Q: What does ωB97M(2)//PBE0-D3(BJ) give for the gas-phase reaction Rh(allyl)(C2H4)2 + NH3 → Rh(NH2)(C2H4)2 + propene (remark: not checked against measurements; the saddle lies below the separated products; the barrier from the reactants' complex may be much higher)?
A: The single-step enthalpy barrier at 298 K from separated reactants is 96.1 kJ/mol.

Q: What does PBE0-D3(BJ)//ωB97X-D3(BJ) give for the gas-phase oxidative addition of NH$_{3}$ to RhCl(CO) to form RhH(NH$_{2}$)Cl(CO) (remark: the same calculation in ωB97M-V missed its lab check on activation energies)?
A: The activation enthalpy at 298 K relative to the separated reactants on the singlet surface is 26.0 kJ/mol.

Task: estimate the r²SCAN-D4//PBE0-D3(BJ) result for the gas-phase reaction InMe2(NHEt) → InMe2(NH2) + C2H4 (remark: not checked against measurements).
Answer: H$_{TS}$ − H$_{reactants}$ at 298 K, single step 246.7 kJ/mol

Q: What does ωB97M-V//PBE0-D3(BJ) give for the gas-phase reaction Al(tBu)3 → AlH(tBu)2 + Me2C=CH2 (remark: this method missed its lab check)?
A: The H$_{TS}$ − H$_{reactants}$ at 298 K, single step is 126.2 kJ/mol, the Δ‡G (one step, 298 K, 1 bar) is 128 kJ/mol, the Δ‡G (one step, 500 K, 1 bar) is 128 kJ/mol and the Δ‡G (one step, 700 K, 1 bar) is 129 kJ/mol.

Q: What does ωB97M(2)//PBE0-D3(BJ) give for the gas-phase reaction Ni(CH2CHCH2)Cp → NiHCp + CH2CCH2 (remark: the same calculation in ωB97M-V missed its lab check on main-group barriers; the saddle lies below the separated products; a bond opens before this saddle, over an unknown barrier; the products need a change of spin)?
A: The transition-state enthalpy relative to reactants at 298 K, one step is 140.7 kJ/mol.

Task: estimate the r²SCAN-D4//ωB97X-D3(BJ) result for the gas-phase reaction Si(CH3)3(N(CH3)2) + cyclo[OSiH2OSiH2OSiH2] → Si(CH3)3(OSiH2OSiH2OSiH2N(CH3)2) (second reactant: a molecular model of a siloxane ring of three Si; surface modeled: silica) (remark: not checked against measurements).
Answer: activation enthalpy at 298 K relative to the separated reactants on the singlet surface 92.9 kJ/mol

Q: What does PW6B95-D3(BJ)//ωB97X-D3(BJ) give for gas-phase ligand exchange between SiH(CH$_{3}$)$_{3}$ and AlH$_{3}$ to form SiH$_{2}$(CH$_{3}$)$_{2}$ and AlH$_{2}$(CH$_{3}$) (remark: not checked against measurements)?
A: The activation enthalpy at 298 K relative to the separated reactants on the singlet surface is 68.6 kJ/mol.

Task: estimate the PW6B95-D3(BJ)//ωB97X-D3(BJ) result for gas-phase ligand exchange between WOCl$_{4}$ and SiH$_{2}$I$_{2}$ to form WOCl$_{3}$I and SiH$_{2}$ClI (remark: not checked against measurements).
Answer: activation enthalpy at 298 K relative to the separated reactants on the singlet surface 62.8 kJ/mol

Q: What does PW6B95-D3(BJ)//ωB97X-D3(BJ) give for the gas-phase proton-transfer reaction Ir(CH$_{2}$CHCH$_{2}$)(CO)$_{3}$ + N$_{2}$H$_{4}$ → Ir(NH$_{2}$NH)(CO)$_{3}$ + CH$_{3}$CHCH$_{2}$ (remark: the same calculation in ωB97M-V missed its lab check on activation energies)?
A: The activation enthalpy at 298 K relative to the separated reactants on the singlet surface is 67.1 kJ/mol.

Task: estimate the PW6B95-D3(BJ)//ωB97X-D3(BJ) result for the gas-phase ligand exchange TiCpCl3 + Si2H6 → TiHCpCl2 + SiH3SiH2Cl (remark: not checked against measurements).
Answer: activation enthalpy at 298 K relative to the separated reactants on the singlet surface 95.3 kJ/mol

Task: estimate the PBE0-D3(BJ) result for the gas-phase reaction Ti(OMe)4 + H2O → Ti(OH)(OMe)3 + MeOH (remark: not checked against measurements; the saddle lies below the separated products; the barrier from the reactants' complex may be much higher).
Answer: single-step enthalpy barrier at 298 K from separated reactants 6.3 kJ/mol and S(TS) − ΣS(separated reactants) at 298 K and 1 bar, one step -172 J/(mol K)

Task: estimate the r²SCAN-D4//PBE0-D3(BJ) result for the gas-phase reaction Sn(NEt2)4 + H2S → Sn(NEt2)3(SH) + HNEt2 (remark: not checked against measurements; the reactants first form a complex; the barrier from the reactants' complex may be much higher).
Answer: single-step enthalpy barrier at 298 K from separated reactants -17.2 kJ/mol

Task: estimate the PBE0-D3(BJ) result for the gas-phase reaction GaMe3 + NH3 → GaMe2(NH2) + CH4 (remark: not checked against measurements; the barrier from the reactants' complex may be much higher).
Answer: single-step enthalpy barrier at 298 K from separated reactants 58.9 kJ/mol and S(TS) − ΣS(separated reactants) at 298 K and 1 bar, one step -153 J/(mol K)

Task: estimate the CCSD(T)//PBE0-D3(BJ) result for the gas-phase reaction Hf(NHiPr)(NMe2)3 → HfH(NMe2)3 + HN=CMe2 (remark: not checked against measurements; the saddle lies below the separated products).
Answer: H$_{TS}$ − H$_{reactants}$ at 298 K, single step 149.5 kJ/mol

Task: estimate the PBE0-D3(BJ)//ωB97X-D3(BJ) result for the addition WOF$_{4}$(g) + H$_{2}$(g) → WH(OH)F$_{4}$(g) (remark: not checked against measurements).
Answer: activation enthalpy at 298 K relative to the separated reactants on the singlet surface 182.1 kJ/mol

Task: estimate the PBE0-D3(BJ)//ωB97X-D3(BJ) result for the gas-phase oxidative addition Rh(hfac)(CO)2 + SiH4 → RhH(SiH3)(hfac)(CO)2 (hfac: hexafluoroacetylacetonate) (remark: the same calculation in ωB97M-V missed its lab check on activation energies).
Answer: activation enthalpy at 298 K relative to the separated reactants on the singlet surface 44.5 kJ/mol

Task: estimate the ωB97M(2)//PBE0-D3(BJ) result for the gas-phase reaction PtO2 → Pt + O2 (remark: the same calculation in ωB97M-V missed its lab check on main-group barriers; far from the other functionals).
Answer: transition-state enthalpy relative to reactants at 298 K, one step 443.3 kJ/mol

Q: What does CCSD(T)//PBE0-D3(BJ) give for the gas-phase reaction Be(NMe2)2 → BeH(NMe2) + MeN=CH2 (remark: not checked against measurements; the saddle lies below the separated products)?
A: The H$_{TS}$ − H$_{reactants}$ at 298 K, single step is 169.8 kJ/mol.

Task: estimate the PBE0-D3(BJ)//ωB97X-D3(BJ) result for gas-phase ligand exchange between AlH(CH$_{3}$)$_{2}$ and SiH$_{2}$Cl$_{2}$ to form Al(CH$_{3}$)$_{2}$Cl and SiH$_{3}$Cl (remark: not checked against measurements).
Answer: activation enthalpy at 298 K relative to the separated reactants on the singlet surface -19.7 kJ/mol

Q: What does ωB97M-V//ωB97X-D3(BJ) give for the gas-phase reaction RuCp2 + Si(NH2)4 → Ru(NHSi(NH2)3)Cp + CpH (second reactant: a molecular model of an amino group; surface modeled: silicon nitride) (remark: not checked against measurements; the saddle lies below the separated products; another of the model's groups binds in the highest saddle, which may lie too low)?
A: The activation enthalpy at 298 K relative to the separated reactants on the singlet surface is 196.2 kJ/mol.

Q: What does CCSD(T)//PBE0-D3(BJ) give for the gas-phase reaction GeF4 + H2O → GeF3(OH) + HF (remark: not checked against measurements; the barrier from the reactants' complex may be much higher)?
A: The single-step enthalpy barrier at 298 K from separated reactants is 56.8 kJ/mol.

Task: estimate the ωB97M-V//PBE0-D3(BJ) result for the gas-phase reaction SiH3Me → SiHMe + H2 (remark: this method missed its lab check).
Answer: H$_{TS}$ − H$_{reactants}$ at 298 K, single step 253.5 kJ/mol, Δ‡G (one step, 298 K, 1 bar) 248 kJ/mol, Δ‡G (one step, 500 K, 1 bar) 245 kJ/mol and Δ‡G (one step, 700 K, 1 bar) 242 kJ/mol

Q: What does CCSD(T)//PBE0-D3(BJ) give for the gas-phase reaction Sn(NEt2)2 → SnH(NEt2) + EtN=CHMe (remark: not checked against measurements)?
A: The H$_{TS}$ − H$_{reactants}$ at 298 K, single step is 121.5 kJ/mol.

Task: estimate the CCSD(T)//PBE0-D3(BJ) result for the gas-phase reaction Ge(OEt)4 + NH3 → Ge(NH2)(OEt)3 + EtOH (remark: not checked against measurements; the barrier from the reactants' complex may be much higher).
Answer: single-step enthalpy barrier at 298 K from separated reactants 77.5 kJ/mol